Calculations on an In atom (bonded to 6 O at 2.13 to 2.26 Å) in amorphous InZnO_x (In/Zn = 1/2) (defect-free, quenched sample 2) with DFT-r2SCAN (remark: such values missed their lab check, which had only other elements; a learned potential made the glass) yield a ¹¹⁵In NMR quadrupolar coupling parameter C_Q of 143 MHz and a quadrupolar asymmetry parameter ηQ of 0.69. With DFT-r2SCAN, we obtain for an In atom (bonded to 5 O; 3.59 Å from the defect) at interstitial H (charge -1; as a hydroxyl; nearest metals Zn at 2.3 Å, Zn at 2.6 Å, In at 2.9 Å, In at 3.0 Å and In at 3.3 Å) in a-InGaZnO₄ (low density, 5.24 g/cc) (remark: such values missed their lab check, which had only other elements; a learned potential made the glass; metals trap two of the electrons, and in HSE06 such forms are almost never as stable as charge +1) a ¹¹⁵In NMR quadrupolar coupling parameter C_Q of -273 MHz and a quadrupolar asymmetry parameter ηQ of 0.68. With ωB97M-V/SMD//B3LYP-D4 with no outer waters, we obtain for aqueous [Zn(C4H4O6)(H2O)5] (octahedral, singlet, ligand bound by 1 carboxyl O, protonated at alcohol O ×2; ligand, in any protonation state: L-tartrate) an intrinsic atomic orbital partial charge on zinc of 1.56 e, an intrinsic atomic orbital charge on the L-tartrate ligand of -1.65 e, a mean IAO charge of the aqua ligands of 0.02 e and an IAO charge on the most positive H of 0.433 e. Calculations on initially bare anatase TiO2(101), after replacing 2.6 O per nm² by S (1.16 nm² cell) with r²SCAN+rVV10 yield a mean Bader charge of added S bonded to 2 Ti of -0.84 e and a mean S-Ti bond length for added S bonded to 2 Ti of 2.306 angstrom. With ωB97M-V//r²SCAN+rVV10, we obtain for the reaction Ru(chd)(CO)3 → Ru(chd)(CO)2* + CO (neutral ligand's displacement; chd = 1,3-cyclohexadiene) on β-Si₃N₄ (0001) surface with NH₂ and NH densities of 6.0 and 6.0 nm⁻², respectively (1.50 nm² cell) (remark: not checked against measurements; a lower path may exist) a barrier height referenced to the adsorbed state of 1.54 eV, an apparent barrier referenced to separated reactants of 0.91 eV, a barrier for the back reaction of the adsorbed products of 0.77 eV and an overall energy barrier including desorption (largest rise from any state to a later one) of 1.54 eV. Calculations on the gas-phase reaction [Ta(NMe2)5]2 → 2 Ta(NMe2)5 with ωB97M(2)//PBE0-D3(BJ) (remark: not checked against measurements; the dimer is a loose pair) yield a dissociation enthalpy at 298 K of 26.5 kJ mol⁻¹. With r²SCAN+rVV10 with HSE06 band edges, we obtain for Na on Mo's site in 2H-MoS2 (P63/mmc) (remark: a lower state may be missing) a ZPL energy for hole capture by the -2 charge state of 0.94 eV, a relaxation energy for hole capture in charge state -2 of 0.05 eV and an emission linewidth at room temperature for hole capture by the -2 charge state of 0.12 eV. Calculations on the reaction V(NH₂)₄⁺(g) → V(NH₂)₃(g) + NH₂⁺(g) with ωB97M-V//ωB97X-D3(BJ) (remark: not checked against measurements; unsure, as CCSD(T) disagrees) yield an energy of dissociation at 0 K of 7.22 eV. With harmonic transition-state theory on RPBE//rev-vdW-DF2, we obtain for the reaction H2* + Cl* → HCl* + H* on Mo/Si-terminated tetragonal MoSi2(110) a log10(kf/s⁻¹) at 200 °C, per site at unit coverages of -1.4, a log10(kf/s⁻¹) at 300 °C, per site at unit coverages of 1.0, a log10(kf/s⁻¹) at 400 °C, per site at unit coverages of 2.6 and a log10 of the reverse rate constant in s⁻¹ at 300 °C, per site at unit coverages of 11.5. With RPBE//rev-vdW-DF2, we obtain for MoO(OH)(ads) on β-Mo₂N(001) (Mo/N-term.) (remark: the same calculation in rev-vdW-DF2 missed its lab check) a formation energy, ΔE_form, using solid Mo, H₂O gas and H₂ gas as references of -1.17 eV. Calculations on the reaction CH3* + H* → CH4(g) (recombinative desorption) at two bonded surface atoms (Ga-CH3 and N-H) on otherwise unpassivated GaN(101̄0) surface (1.32 nm² cell) with r²SCAN+rVV10 yield a Bader charge on the reacting Ga atom in the transition state of 1.65 e, a Bader charge on the reacting N atom in the transition state of -1.62 e, a Bader charge on the reacting H atom in the transition state of 0.35 e and a Bader charge on the reacting C atom in the transition state of -0.47 e. With DFT-r2SCAN, we obtain for oxygen-vacancy–nitrogen complex near the interface of an amorphous Al₂O₃ film on amorphous InGa₃Zn₂O₈ (4.9 Å into the amorphous InGa3Zn2O8 from interface 1) (remark: one site in one model; a lower structure may be missing; not checked against measurements) a binding energy of N relative to a free N atom (positive if bound), Fermi level at the CBM of amorphous InGa₃Zn₂O₈ of 4.03 eV. With LAK on r²SCAN geometries, we obtain for an In atom (bonded to 5 O; to 6 O without the defect; 2.66 Å from the defect) at an O vacancy (charge +2; the missing O was bonded to 2 In and 2 Zn; nearest metals Zn at 1.8 Å, Zn at 2.4 Å, In at 2.6 Å, Zn at 2.6 Å and In at 2.7 Å) in amorphous InZnO_x (In/Zn = 1/3) (remark: such values missed their lab check, which had only other elements; a learned potential made the glass) a ¹¹⁵In NMR quadrupolar coupling parameter C_Q of 331 MHz. Calculations on polar Pca2₁ HfO₂ containing Ba on 3.12% of cation sites together with compensating O-site vacancies on 1.56% of O sites ((001) film at -3% biaxial strain, one quasi-random Hf31BaO63 cell, single domain, axis 1 the long one and 3 along the polarization as counted from fluorite) with DFT (LDA) (remark: not checked against measurements) yield a 31 component of the piezoelectric stress tensor e of -0.60 C m⁻², a 32 component of the piezoelectric stress tensor e of -1.72 C m⁻², a 15 component of the piezoelectric stress tensor e of 0.06 C m⁻² and a 24 component of the piezoelectric stress tensor e of 0.80 C m⁻². With r²SCAN+rVV10, we obtain for wurtzite Al₀.₆₇Sc₀.₃₃N with Ti on 4.17% of the cation sites and C on 4.17% of the anion sites (stress-free, one quasi-random Al30Sc16Ti2C2N46 cell) an effective coordination number (ECN) of N of 3.8, a mean bond length of nitrogen atoms of 1.950 angstrom, an effective coordination number (ECN) of C of 3.9 and a mean bond length of carbon atoms of 2.019 angstrom. With r²SCAN+rVV10, we obtain for a rearranged form of amorphous SiO2 with OH, after replacing 4.1 OH per nm² by Cl (1.45 nm² cell) (remark: a rebuilt layer, which a real surface needn't reach; one patch of a glass that a learned potential made) a shift of the vacuum level from the unmodified surface, relative to the potential deep in the slab of 0.65 eV. Calculations on the reaction Ni(Me-amd)* → Ni(CH3NC(CH3)NCH2)* + H* on Ni(111) (Me-amd: N,N'-dimethylacetamidinate) with harmonic transition-state theory on RPBE//rev-vdW-DF2 yield a lg(k_fwd/s⁻¹) at 200 °C of 9.6, a lg(k_fwd/s⁻¹) at 300 °C of 10.2, a lg(k_fwd/s⁻¹) at 400 °C of 10.7 and a log10 of the reverse rate constant in s⁻¹ at 300 °C, per site at unit coverages of 6.3. Calculations on R3m InGaZnO₄ with 11.1% of the Ga atoms replaced by Zr (1.4×10²¹ cm⁻³) (crystal with Ga and Zn in separate layers, periodic array of neutral dopants, at the undoped r2SCAN lattice, no spin-orbit coupling) with LAK on r²SCAN geometries (remark: not checked against measurements) yield an EF − EC (undoped host with the same number of electrons in jellium) of 1.312 eV. With PBE0-D3(BJ), we obtain for the gas-phase reaction BiI3 → BiI2 + I (remark: not checked against measurements) a bond dissociation enthalpy (BDE) at 298 K of 187.4 kJ mol⁻¹ and an entropy of reaction, ΔS_rxn (T = 298 K, P = 1 bar) of 138 J/(mol K). With RPBE ΔSCF on r²SCAN+rVV10 geometries, we obtain for an N atom (in C4H12N2Sn; bonded to 2 C and Sn, and to Mo of the surface) of reacted Sn(NMe2)4 (split into C4H12N2Sn (on Mo) and 2 × C2H6N (on Mo)) on bare Mo(110) slab (coverage 0.89 per nm²) (remark: not checked against measurements; other products may be lower) a vacuum-referenced N 1s binding-energy shift (using the adsorbate-free surface work function) relative to N bonded to 2 C and Sn in gaseous Sn(NMe2)4 of -0.42 eV. Calculations on a complex of a vacancy on the O sublattice and a vacancy on the O sublattice in sinoite (disilicon dinitride oxide) (in its lowest form at each charge) with DD-r²SCAN (remark: its two charges lie on unlike sites or axes; not checked against measurements) yield an ε(+2/0) − Ev of 2.14 eV, a pressure coefficient of ε(+2/0) − EV of -35 meV/GPa and a d(EC − ET)/dp, +2/0 level of 99 meV/GPa. With r²SCAN ΔSCF on r²SCAN+rVV10 geometries, we obtain for an O atom (in C2H5O2; bonded to C, and to Si of the surface) of reacted acetic acid (turned into C2H5O2 (with H from the slab, on Si)) on H-terminated Si₀.₅Ge₀.₅(100)-(2×1) (one H per dimer atom) (coverage 0.82 per nm²) (remark: not checked against measurements; one random arrangement of the alloy; other products may be lower) an O 1s binding energy shift relative to O bonded to C in gas-phase AcOH of -1.77 eV, an O 1s XPS shift due to initial-state effects, relative to C-bound O in AcOH vapor of 0.77 eV and a screening contribution to the O 1s binding energy shift with respect to O bound to C in gaseous AcOH of -2.54 eV. With r²SCAN+rVV10 on r²SCAN geometries, we obtain for an Mo atom inserted into amorphous SiO₂ (charge 0, mean over cells' lowest sites) (remark: not checked against measurements; a learned potential made the glass) a formation energy with μ_Mo = E(bulk Mo) of 4.56 eV and a solution energy relative to a free Mo atom of -1.43 eV. Calculations on 4H-SiC:Bi (P63mc, [Bi] = 3.0×10²¹ cm⁻³, 6.25% of C sites) (periodic array of neutral dopants, site beside 4 Si (hexagonal), at the undoped r2SCAN lattice, site symmetry 3m, no spin-orbit coupling) with HSE06 on r²SCAN geometries (remark: not checked against measurements; another form is close in energy, and other methods may prefer it; the conduction band edge is ill-defined) yield a ΔE on doping of the lowest split CBM level (minority spin) of -3.333 eV, a spectral weight of the lowest minority-spin CBM-derived level of 8 %, a shift of the second-lowest minority-spin CBM-derived level upon doping of -0.412 eV, a spectral weight of the second-lowest-energy component of the split conduction band minimum in the minority-spin channel of 16 %, a shift on doping of the third-lowest level into which the conduction band edge splits (minority spin) of -0.366 eV and a spectral weight of the third-lowest level into which the conduction band edge splits (minority spin) of 12 %. Calculations on BCl₃ on clean Co(0001) (coverage 1.19 per nm², intact) with vdW-DF2 (remark: at best metastable, as a reacted form is lower in r2SCAN+rVV10) yield a closest bonding distance of adsorbate Cl to surface Co of 2.53 angstrom. With PBEsol + a wind-force scattering model, we obtain for the jump of one matrix niobium atom into an adjacent vacant niobium site in niobium (Im3̄m, No. 229) (2.86 Å jump with fractional vector 0.5, 0.5, 0.5) (remark: the same calculation in r2SCAN missed its lab check; its sign is often wrong in transition metals) a wind effective valence times resistivity, K, with the current parallel to the atomic jump (negative sign for a wind force along the electron flow) of 114 μΩ cm. Calculations on the conversion of [SiO₂F(OH)]²⁻ and HF to [SiO₂F₂]²⁻ and H₂O in the aqueous phase with PBE0-D3(BJ)/SMD//B3LYP-D4 with no outer waters (remark: not checked against measurements, and ωB97M-V/SMD's mean absolute error on binding constants is 8.1 log units) yield a logarithmic equilibrium constant log K at 25 °C of 9.2. Calculations on SiCl₂CH₂CHCH₂ on the Ni/Si-terminated NiSi(010) surface (b < a < c setting) with rev-vdW-DF2 yield a net charge of the adsorbed species by Bader analysis of -1.43 e, a work function change upon adsorption at one adsorbate per 1.16 nm² of -0.26 eV and a maximum harmonic vibrational wavenumber of the adsorbate of 2963 cm⁻¹. Calculations on polar orthorhombic (Pca21) Hf0.5Zr0.5O2 with Y on 6.25% of the cation sites, Ti on 3.12% of the cation sites and compensating vacancies on 1.56% of the O sites (stress-free, one quasi-random Zr15Hf14Y2TiO63 cell, uniform polarization reversal with oxygen crossing the cation planes, through Pbcm) with r²SCAN+rVV10 (remark: not checked against measurements) yield a ΔEsw (switching barrier) of 139.9 meV per formula unit, an energy of the switched state referenced to the as-built state, dopants staying on the same sites of 7.6 meV per formula unit and a c-axis spontaneous polarization, half the polarization change on switching of 67.6 μC/cm2. With r²SCAN+rVV10, we obtain for an adsorbed Mo monomer on Si(100)-(2×1) with one Cl at each end of every surface dimer (remark: this method missed its lab check on barriers; the search for paths was incomplete; the adatom is metastable, as it's lower once it enters or rearranges the surface; it may sink or react before it hops; a saddle lies slightly off the traced path; it lies within the top layers, so is no ordinary adatom; assumes that the spin changes freely along the path) a surface migration energy by the hopping mechanism, easiest direction of 0.942 eV and an Ed (hopping, second easiest direction) of 1.024 eV. With r²SCAN + transition-state theory, we obtain for H_i defect in amorphous In-Zn oxide, cation ratio In:Zn = 5:1 (174-atom sample no. 3) (remark: a learned potential made the glass; not checked against measurements) a kinetic isotope effect for diffusion, DH/DD, at 100 °C of 3.3, a kinetic isotope effect for diffusion, DH/DD, at 200 °C of 2.2, a kinetic isotope effect for diffusion, DH/DD, at 300 °C of 1.8 and a kinetic isotope effect for diffusion, DH/DD, at 400 °C of 1.6. Calculations on gaseous MoF5(SH) (name: pentafluoro(sulfanyl)molybdenum) with binary-encounter-Bethe (BEB) theory on Hartree-Fock orbitals with an ωB97M-V threshold (remark: not checked against measurements; Hartree-Fock's electronic state may differ from DFT's) yield a Maxwellian electron-impact ionization rate coefficient at Te = 2 eV of 7.9e-17 m³/s, a Maxwellian electron-impact ionization rate coefficient at Te = 3 eV of 8.2e-16 m³/s, a Maxwellian electron-impact ionization rate coefficient at Te = 5 eV of 7e-15 m³/s and a Maxwellian electron-impact ionization rate coefficient at Te = 10 eV of 4.9e-14 m³/s.